Formula, Case, Method, Remark, Result
"H-transfer step from adsorbed HCOOH to the W(110) surface, HCOOH* → COOH* + H*", -, harmonic transition-state theory on rev-vdW-DF2, this method missed its lab check on barriers, log10 of the rate constant of the forward reaction in s⁻¹ at 200 °C 9.6; log10 of the rate constant of the forward reaction in s⁻¹ at 300 °C 10.3; log10 of the rate constant of the forward reaction in s⁻¹ at 400 °C 10.9; log10 of the reverse reaction rate per site in s⁻¹ at unit coverages and 300 °C 5.0; log10 of the reactive uptake coefficient per gas-surface collision at T = 300 °C 0.0
the reaction CH2C(O)CHC(C)O* → CH2C(O)CC(C)O* + H* on Mo(321), -, harmonic transition-state theory on rev-vdW-DF2, this method missed its lab check on barriers, log10 of the rate constant of the forward reaction in s⁻¹ at 200 °C 3.6; log10 of the rate constant of the forward reaction in s⁻¹ at 300 °C 5.3; log10 of the rate constant of the forward reaction in s⁻¹ at 400 °C 6.5; log10 of the reverse reaction rate per site in s⁻¹ at unit coverages and 300 °C 3.6
reaction Ru(C2H5)Cp(CO)2* + O* → Ru(C2H4)Cp(CO)2* + OH* on Ru(10-15), -, harmonic transition-state theory on rev-vdW-DF2, this method missed its lab check on barriers, base-10 logarithm of the per-site forward rate constant in s⁻¹ at 200 °C and unit coverages -8.7; base-10 logarithm of the per-site forward rate constant in s⁻¹ at 300 °C and unit coverages -5.1; base-10 logarithm of the per-site forward rate constant in s⁻¹ at 400 °C and unit coverages -2.5; log10 of the reverse reaction rate per site in s⁻¹ at unit coverages and 300 °C -16.0
the reaction CHCHCHCHCO* → CCHCHCHCO* + H* on Rh(111), -, harmonic transition-state theory on r2SCAN+rVV10//rev-vdW-DF2, the same calculation in rev-vdW-DF2 missed its lab check on barriers; the slab's lower magnetic state isn't used, log10 of the rate constant of the forward reaction in s⁻¹ at 200 °C 8.4; log10 of the rate constant of the forward reaction in s⁻¹ at 300 °C 9.3; log10 of the rate constant of the forward reaction in s⁻¹ at 400 °C 10.0; log10 of the reverse reaction rate per site in s⁻¹ at unit coverages and 300 °C 7.5
"SiF2I2* -> SiFI2* + F* on RhSi(011) with the MnP structure, Si-terminated, in the b < a < c setting", -, harmonic transition-state theory on rev-vdW-DF2, "this method missed its lab check on barriers; the path may rise further; only an estimate, as no saddle converged; further bonds break past the saddle", log10 of the rate constant of the forward reaction in s⁻¹ at 200 °C 10.3; log10 of the rate constant of the forward reaction in s⁻¹ at 300 °C 10.6; log10 of the rate constant of the forward reaction in s⁻¹ at 400 °C 10.8; log10 of the reverse reaction rate per site in s⁻¹ at unit coverages and 300 °C -1.7; log10 of the reactive uptake coefficient per gas-surface collision at T = 300 °C -0.7
"surface reaction CH2OH_ads → CH2_ads + OH_ads on Al3Ta(110), Al termination", -, harmonic transition-state theory on r2SCAN+rVV10//rev-vdW-DF2, the same calculation in rev-vdW-DF2 missed its lab check on barriers, log10 of the rate constant of the forward reaction in s⁻¹ at 200 °C 6.3; log10 of the rate constant of the forward reaction in s⁻¹ at 300 °C 7.7; log10 of the rate constant of the forward reaction in s⁻¹ at 400 °C 8.6; log10 of the reverse reaction rate per site in s⁻¹ at unit coverages and 300 °C -5.1
reaction CuCl* + Al* → AlCl* + Cu* on Al-terminated θ-CuAl2(001), -, harmonic transition-state theory on r2SCAN+rVV10//rev-vdW-DF2, "the same calculation in rev-vdW-DF2 missed its lab check on barriers; the saddle is only one stage's, and another may be higher; DFT didn't follow the whole path", base-10 logarithm of the per-site forward rate constant in s⁻¹ at 200 °C and unit coverages 6.6; base-10 logarithm of the per-site forward rate constant in s⁻¹ at 300 °C and unit coverages 7.7; base-10 logarithm of the per-site forward rate constant in s⁻¹ at 400 °C and unit coverages 8.5
the reaction CHCHCH* → CHCHC* + H* on Si-terminated C54-TiSi2(111), -, harmonic transition-state theory on optB88-vdW//rev-vdW-DF2, the same calculation in rev-vdW-DF2 missed its lab check on barriers, log10 of the rate constant of the forward reaction in s⁻¹ at 200 °C -0.9; log10 of the rate constant of the forward reaction in s⁻¹ at 300 °C 1.6; log10 of the rate constant of the forward reaction in s⁻¹ at 400 °C 3.4; log10 of the reverse reaction rate per site in s⁻¹ at unit coverages and 300 °C 4.2
reaction Ti(NH2)CpCl2* → Ti(HCl)Cp(NH)Cl* on N/Ti-terminated TiN(100), -, harmonic transition-state theory on optB88-vdW//rev-vdW-DF2, "the same calculation in rev-vdW-DF2 missed its lab check on barriers; no saddle, and the path may rise further", log10 of the rate constant of the forward reaction in s⁻¹ at 200 °C -28.4; log10 of the rate constant of the forward reaction in s⁻¹ at 300 °C -20.5; log10 of the rate constant of the forward reaction in s⁻¹ at 400 °C -14.9
surface reaction CCHCH(C)O_ads → CCHO_ads + CHC_ads over Ir(211), -, harmonic transition-state theory on optB88-vdW//rev-vdW-DF2, the same calculation in rev-vdW-DF2 missed its lab check on barriers, log10 of the rate constant of the forward reaction in s⁻¹ at 200 °C 7.6; log10 of the rate constant of the forward reaction in s⁻¹ at 300 °C 8.7; log10 of the rate constant of the forward reaction in s⁻¹ at 400 °C 9.5; log10 of the reverse reaction rate per site in s⁻¹ at unit coverages and 300 °C -1.5
H* + TiBr4* → HBr* + TiBr3* on Al-terminated Al3Ti(110), -, harmonic transition-state theory on r2SCAN+rVV10//rev-vdW-DF2, "the same calculation in rev-vdW-DF2 missed its lab check on barriers; may include the slab's own magnetism; the program warned about an electronic state; only an estimate, as no saddle converged", base-10 logarithm of the per-site forward rate constant in s⁻¹ at 200 °C and unit coverages -3.7; base-10 logarithm of the per-site forward rate constant in s⁻¹ at 300 °C and unit coverages -0.6; base-10 logarithm of the per-site forward rate constant in s⁻¹ at 400 °C and unit coverages 1.6; log10 of the reverse reaction rate per site in s⁻¹ at unit coverages and 300 °C 11.8
surface reaction SiCH3* + H* → CH4* + Si* on the Ni/Si-terminated NiSi(111) surface, -, harmonic transition-state theory on r2SCAN+rVV10//rev-vdW-DF2, the same calculation in rev-vdW-DF2 missed its lab check on barriers, base-10 logarithm of the per-site forward rate constant in s⁻¹ at 200 °C and unit coverages -12.2; base-10 logarithm of the per-site forward rate constant in s⁻¹ at 300 °C and unit coverages -7.9; base-10 logarithm of the per-site forward rate constant in s⁻¹ at 400 °C and unit coverages -4.8; log10 of the reverse reaction rate per site in s⁻¹ at unit coverages and 300 °C -2.6
"H2O* → OH* + H* on O-precovered, Si-terminated tetragonal MoSi2(112) (7.3 O/nm²)", 1.24 nm² of surface per periodic cell, harmonic transition-state theory on RPBE//rev-vdW-DF2, "the surface itself rearranges; the layer rearranges into a lower form than its reference; the layer has a lower arrangement that the search missed; the barrier may be too high, as the path starts above the reactants' lowest state; counts from the reactant's rearranged layer; the top may be too high, as its layer is in a higher form than the reactant's; may include a further rebuilding of the surface", log10 of the rate constant of the forward reaction in s⁻¹ at 200 °C 5.7; log10 of the rate constant of the forward reaction in s⁻¹ at 300 °C 7.1; log10 of the rate constant of the forward reaction in s⁻¹ at 400 °C 8.1; log10 of the reverse reaction rate per site in s⁻¹ at unit coverages and 300 °C -5.0
AlH2Cl* → AlH2* + Cl* on Al/Rh-terminated RhAl(110), -, harmonic transition-state theory on r2SCAN+rVV10//rev-vdW-DF2, the same calculation in rev-vdW-DF2 missed its lab check on barriers, log10 of the rate constant of the forward reaction in s⁻¹ at 200 °C 4.2; log10 of the rate constant of the forward reaction in s⁻¹ at 300 °C 5.5; log10 of the rate constant of the forward reaction in s⁻¹ at 400 °C 6.5; log10 of the reverse reaction rate per site in s⁻¹ at unit coverages and 300 °C 11.7; log10 of the reactive uptake coefficient per gas-surface collision at T = 300 °C 0.0
reaction of adsorbed Al(CH3)3 with adsorbed TiBr4 to give adsorbed Al(CH3)3Br and adsorbed TiBr3 on Al-terminated γ-TiAl(110), -, harmonic transition-state theory on optB88-vdW//rev-vdW-DF2, "the same calculation in rev-vdW-DF2 missed its lab check on barriers; the path may rise further; a much lower path may exist; only an estimate, as no saddle converged", base-10 logarithm of the per-site forward rate constant in s⁻¹ at 200 °C and unit coverages -14.0; base-10 logarithm of the per-site forward rate constant in s⁻¹ at 300 °C and unit coverages -9.4; base-10 logarithm of the per-site forward rate constant in s⁻¹ at 400 °C and unit coverages -6.2; log10 of the reverse reaction rate per site in s⁻¹ at unit coverages and 300 °C -7.1
the reaction Al(CH2CHCH2)(C2H5)* → Al(CH2CHCH2)* + C2H5* on Al/Ir-terminated IrAl(110), -, harmonic transition-state theory on optB88-vdW//rev-vdW-DF2, the same calculation in rev-vdW-DF2 missed its lab check on barriers, log10 of the rate constant of the forward reaction in s⁻¹ at 200 °C 2.7; log10 of the rate constant of the forward reaction in s⁻¹ at 300 °C 4.3; log10 of the rate constant of the forward reaction in s⁻¹ at 400 °C 5.5; log10 of the reverse reaction rate per site in s⁻¹ at unit coverages and 300 °C 8.1
reaction Ta(CH3NCH2)* → Ta* + CH3NCH2* on N-terminated ε-TaN(10-11), -, harmonic transition-state theory on r2SCAN+rVV10//rev-vdW-DF2, the same calculation in rev-vdW-DF2 missed its lab check on barriers, log10 of the rate constant of the forward reaction in s⁻¹ at 200 °C -3.5; log10 of the rate constant of the forward reaction in s⁻¹ at 300 °C -0.6; log10 of the rate constant of the forward reaction in s⁻¹ at 400 °C 1.4; log10 of the reverse reaction rate per site in s⁻¹ at unit coverages and 300 °C 2.9
elementary step CoCl2* + SiH3* → CoCl* + SiH3Cl* on Co/Si-terminated CoSi(100), -, harmonic transition-state theory on rev-vdW-DF2, this method missed its lab check on barriers, base-10 logarithm of the per-site forward rate constant in s⁻¹ at 200 °C and unit coverages 3.3; base-10 logarithm of the per-site forward rate constant in s⁻¹ at 300 °C and unit coverages 5.1; base-10 logarithm of the per-site forward rate constant in s⁻¹ at 400 °C and unit coverages 6.3; log10 of the reverse reaction rate per site in s⁻¹ at unit coverages and 300 °C 9.4
surface reaction Al(N(CH3)2)3(ads) + CoCl2(ads) → Al(N(CH3)2)3Cl(ads) + CoCl(ads) on Al/Co-terminated CoAl(110), -, harmonic transition-state theory on r2SCAN+rVV10//rev-vdW-DF2, "the same calculation in rev-vdW-DF2 missed its lab check on barriers; the energy of spin polarization is rev-vdW-DF2's; may be too high, as its change with spin is borrowed; the barrier may be far too high, as the path may not begin at the reactant's lowest pose; the slab's lower magnetic state isn't used", base-10 logarithm of the per-site forward rate constant in s⁻¹ at 200 °C and unit coverages -1.4; base-10 logarithm of the per-site forward rate constant in s⁻¹ at 300 °C and unit coverages 1.0; base-10 logarithm of the per-site forward rate constant in s⁻¹ at 400 °C and unit coverages 2.7
the reaction CH2C(O)CHNC* → CH2C(CH)O* + CN* on Cu(111), -, harmonic transition-state theory on RPBE//rev-vdW-DF2, -, log10 of the rate constant of the forward reaction in s⁻¹ at 200 °C 2.3; log10 of the rate constant of the forward reaction in s⁻¹ at 300 °C 4.3; log10 of the rate constant of the forward reaction in s⁻¹ at 400 °C 5.8; log10 of the reverse reaction rate per site in s⁻¹ at unit coverages and 300 °C 5.2
CH_ads + O_ads → OH_ads + C_ads on the (111) surface of nickel, -, harmonic transition-state theory on rev-vdW-DF2, this method missed its lab check on barriers, base-10 logarithm of the per-site forward rate constant in s⁻¹ at 200 °C and unit coverages -4.7; base-10 logarithm of the per-site forward rate constant in s⁻¹ at 300 °C and unit coverages -1.6; base-10 logarithm of the per-site forward rate constant in s⁻¹ at 400 °C and unit coverages 0.7; log10 of the reverse reaction rate per site in s⁻¹ at unit coverages and 300 °C 4.0
elementary step Mo(HF)NF2* → MoNF2* + HF* on the Mo/N termination of β-Mo2N(001), -, harmonic transition-state theory on optB88-vdW//rev-vdW-DF2, the same calculation in rev-vdW-DF2 missed its lab check on barriers, log10 of the rate constant of the forward reaction in s⁻¹ at 200 °C 9.5; log10 of the rate constant of the forward reaction in s⁻¹ at 300 °C 10.1; log10 of the rate constant of the forward reaction in s⁻¹ at 400 °C 10.6